hybrid DFT (HSE06) gives the Cr(B) defect in zinc blende boron arsenide (remark: less sure for a partly filled d or f shell; this method missed its lab check) an E(0/+1) - E_VBM of 0.41 eV, an E_CBM - E(0/+1) of 1.42 eV, an E(−1/0) - E_VBM of 1.31 eV and an E_CBM - E(−1/0) of 0.52 eV.
RPBE//r2SCAN+rVV10 predicts that the removal of one surface atom as AgCl(g) on Cl adsorbed on clean Ag(111), coverage 13.9 nm⁻² (0.86 nm² slab cell) (remark: not checked against measurements; a rebuilt layer, which a real surface needn't reach; an upper bound) has an E_removal (easiest site found, any ligands from the surface) of 1.34 eV.
hybrid DFT (HSE06) gives SrAg5 [P6/mmm] (r2SCAN structure) a resistivity–mean free path product for transport along a, constant-λ approximation of 14.9 ×10⁻¹⁶ Ω m², a ρλ along the c axis at constant λ of 8.35 ×10⁻¹⁶ Ω m² and a ρλ product (constant mean free path, from the direction-averaged conductivity) of 11.8 ×10⁻¹⁶ Ω m².
r2SCAN molecular dynamics predicts that the recoil ejection of Cl from the surface of HCl-modified Si(100) (0.8 HCl nm⁻² added to the bare p(2×2) buckled-dimer surface) (outward normal impulse on an outermost chlorine atom bound to 1 surface silicon atom, 1.18 nm² simulation cell at 0 K) (remark: not checked against measurements) has an estimated kinetic energy remaining in the outward motion of Cl once free of the surface, given a recoil of 5.064 eV of 0.15 eV and an estimated kinetic energy remaining in the outward motion of Cl once free of the surface, given a recoil of 6.051 eV of 1.36 eV.
DFT (r2SCAN) predicts that a Ga atom (bonded to 4 O at 1.79 to 1.93 Å) in amorphous InGaO_x (In/Ga = 1/2) (defect-free, melt-quenched sample 2) (remark: such values missed their lab check; a learned potential made the glass) has a C_Q(⁷¹Ga) of 24.1 MHz and a ηQ of 0.52.
r2SCAN+rVV10 gives the reaction Ru(tmm)(CO)3 → Ru(tmm)(CO)2* + CO* (Ru(tmm)(CO)3 = tricarbonyl(trimethylenemethane)ruthenium) at a full inhibitor layer of ethanol (bound by EtOH → C2H5O* + ½ H2; 5.7 per nm²) on clean Ru(0001) (in-plane cell area 1.57 nm²) (remark: the inhibitors move aside, over an unknown barrier) a shorter of the two reacting Ru-C distances at the TS of 1.95 Å, a longer reacting Ru-C distance at the transition state of 2.90 Å and a reacting ruthenium–ruthenium internuclear distance in the activated complex of 2.87 Å.
harmonic free energies on optB88-vdW//rev-vdW-DF2 gives Pt(111) with an adlayer of O atoms (slab cell with a surface area of 1.29 nm²) (remark: rough, and ignores reactions) an equilibrium surface coverage at 200 °C under 10 Pa of O₂ of 7.0 per nm², an equilibrium surface coverage at 300 °C under 10 Pa of O₂ of 4.7 per nm² and an equilibrium surface coverage at 400 °C under 10 Pa of O₂ of 4.7 per nm².
PBEsol on r2SCAN geometries gives amorphous Ni₅₀Zr₅₀ with one Zr atom replaced by Al (mean across local environments, one per site) (remark: not checked against measurements; a learned potential made the glass; only 2 sites gave a value) a substitution energy relative to bulk Al and bulk Zr of -0.62 eV.
DFT (r2SCAN) predicts that Au migration by the interstitial mechanism in HfO2 [Pca21] (path: the lowest for long-range travel along one line, charge +3) (remark: a rival form or path lies close; not checked against measurements) has a migration barrier at a hydrostatic volumetric strain of -1.5% of 2.038 eV, a migration barrier at a hydrostatic volumetric strain of +1.5% of 2.015 eV, a hopping barrier for (001) biaxial strain of -2% of 1.857 eV, a hopping barrier for (001) biaxial strain of +2% of 2.189 eV, a migration energy at -1% strain under uniaxial stress along [100] of 1.964 eV and a migration energy at +1% strain under uniaxial stress along [100] of 2.082 eV.
HSE06 (relaxed in HSE06) predicts that O-site F in amorphous In-Ga mixed oxide ([In]:[Ga] = 1:5) (mean across sites, EF at CBM, reservoirs ½F₂ and ½O₂) (remark: a learned potential made the glass; not checked against measurements) has a defect formation energy, q = +1 of -0.08 eV.
ωB97M-V/SMD//B3LYP-D4 gives HF-assisted hydrolysis of the Si–H bond of the silicon cluster model Si(SiH₃)₃-H in aqueous solution (extra explicit waters: 3, etchant: 1 M, mechanism: associative) (remark: this method missed its lab check; the change with temperature is unreliable) a largest free energy barrier at 80 °C measured from the reactants or any preceding minimum of 151.7 kJ mol⁻¹ and a decadic logarithm of the Eyring–Polanyi rate per bond in s⁻¹ at 80 °C with etchant at 1 mol dm⁻³ of -9.6.
PBE0-D3(BJ)//ωB97X-D3(BJ) predicts that MgCl(SH) → MgCl + SH (gas phase) (remark: not checked against measurements) has a BDE(0 K) of 3.42 eV.
scalar-relativistic Hartree-Fock predicts that an isolated pair of neutral Rb and Ag atoms (lowest electronic state found, relative to the separate atoms) (remark: not checked against measurements) has a V(r = 2.2 Å) of 2.422 eV, a V(r = 2.4 Å) of 1.193 eV and a V(r = 2.6 Å) of 0.481 eV.
DFT (r2SCAN) predicts that an In atom (bonded to 5 O; 2.51 Å from the defect) at an O vacancy holding one H (charge +1; as H on metal; the missing O was bonded to 3 In and 1 Zn; nearest metals In at 2.0 Å, In at 2.3 Å, In at 2.5 Å, Zn at 2.6 Å and Zn at 2.6 Å) in amorphous InZnO_x (In/Zn = 1/1) (remark: not checked against measurements; a learned potential made the glass; without the cell's charged background, about 0.2 eV higher per unit of positive charge; with the core hole its sign may differ) has an initial-state In 1s core-level shift (CLS) from the mean In binding energy in the defect-free film of 0.34 eV and an In 1s binding energy shift in the initial-state approximation, relative to the same atom without the defect of 0.14 eV.
PBEsol on r2SCAN+rVV10 geometries gives a vacancy of Li at the 180° domain wall on (11-20) in R3c LiTaO3 (Y-type wall, q = -1, defect at (0.25, 0.25, 0.25) in the rhombohedral cell of the paraelectric parent, 81 Å² of wall per defect) (remark: not checked against measurements; uncorrected for its images' field, which can attract the wall) a domain-wall step barrier through the defect, easier direction of 0.068 eV, an activation energy of the single wall step that crosses the defect, taken in the harder direction of 0.093 eV, an overall energy barrier for the domain wall to pass the defect, easier direction of 0.163 eV and an overall energy barrier for the domain wall to pass the defect, harder direction of 0.164 eV.
ωB97M-V//ωB97X-D3(BJ) gives gaseous TaFCl2 (name: dichlorofluorotantalum) a Ta 5d contribution to the orbital occupied by the extra electron at the optimized anion geometry of 53 %, a Ta 6s contribution to the orbital occupied by the extra electron at the optimized anion geometry of 43 % and an rms radius of the added electron's orbital at the anion equilibrium geometry of 1.9 Å.